- MgZnO₂ (Pmc21) with 6.25% of the Mg sites occupied by Nb (1.3×10²¹ cm⁻³), ordered alloy, periodic array of neutral dopants, at the undoped r2SCAN lattice, no spin-orbit coupling: r2SCAN (remark: the same calculation in HSE06 missed its lab check) Fermi level above the valence band edge 3.724 eV, rise of the absorption edge 1.074 eV, optical effective mass of the electrons 0.515 m_e, unscreened plasma energy 1.88 eV
- ZnO:V (P63mc, [V] = 2.6×10²¹ cm⁻³, 6.25% of Zn sites), periodic array of neutral dopants, at the undoped r2SCAN lattice, no spin-orbit coupling: r2SCAN (remark: the same calculation in HSE06 missed its lab check; the Fermi level is uncertain) Fermi level above the valence band edge 2.909 eV, rise of the absorption edge 1.896 eV
- MgZnO₂ (Pmc21) with 6.25% of the Mg sites occupied by Si (1.3×10²¹ cm⁻³), ordered alloy, periodic array of neutral dopants, at the undoped r2SCAN lattice, no spin-orbit coupling: HSE06 on r2SCAN geometries (remark: this method missed its lab check) Fermi level above the valence band edge 5.112 eV, rise of the absorption edge 1.297 eV, optical effective mass of the electrons 0.559 m_e, unscreened plasma energy 2.56 eV
- BAs (F-43m) with Te on 6.25% of the As sites (2.3×10²¹ cm⁻³), periodic array of neutral dopants, at the undoped r2SCAN lattice, no spin-orbit coupling: LAK on r2SCAN geometries (remark: the same calculation in HSE06 missed its lab check) Fermi level above the valence band edge 2.069 eV, optical effective mass of the electrons 0.423 m_e, unscreened plasma energy 2.73 eV
- AlAs (space group F-43m) doped with 6.8×10²⁰ cm⁻³ Te occupying 3.12% of the As sublattice, periodic array of neutral dopants, at the undoped r2SCAN lattice, no spin-orbit coupling: r2SCAN (remark: the same calculation in HSE06 missed its lab check) Fermi level above the valence band edge 2.121 eV, optical effective mass of the electrons 0.407 m_e, unscreened plasma energy 1.52 eV
- In₂O₃ (Ia-3) doped with cerium to 9.5×10²⁰ cm⁻³ (3.12% of the indium sites), periodic array of neutral dopants, site beside 6 O, at the undoped r2SCAN lattice, site symmetry 2, no spin-orbit coupling: LAK on r2SCAN geometries (remark: the same calculation in HSE06 missed its lab check; another form is close in energy, and other methods may prefer it; dopant states pin the Fermi level, so the carrier count is an estimate) Fermi level above the valence band edge 2.692 eV, rise of the absorption edge 0.785 eV, optical effective mass of the electrons 0.328 m_e, unscreened plasma energy 1.19 eV
- ZnTe (space group F-43m) doped with 5.6×10²⁰ cm⁻³ Br occupying 3.12% of the Te sublattice, periodic array of neutral dopants, at the undoped r2SCAN+rVV10 lattice, no spin-orbit coupling: r2SCAN (remark: the same calculation in HSE06 missed its lab check; the Fermi level is uncertain; the sampled k-points may miss some valleys) Fermi level above the valence band edge 2.438 eV, rise of the absorption edge 0.632 eV
- Al_Cd-doped wurtzite CdS (P63mc, 1.39% of Cd sites, 2.8×10²⁰ cm⁻³), periodic array of neutral dopants, at the undoped r2SCAN+rVV10 lattice, no spin-orbit coupling: TASK on r2SCAN geometries (remark: the same calculation in HSE06 missed its lab check) Fermi level above the valence band edge 3.334 eV, rise of the absorption edge 0.641 eV, optical effective mass of the electrons 0.333 m_e, unscreened plasma energy 1.07 eV